| compound | symmetry | case | theory | work function φ [eV] |
|---|---|---|---|---|
| Zr2Ga | P63/mmc, no. 194 | (10-10) slab, 12.5 Å slab | LDA | 3.94 |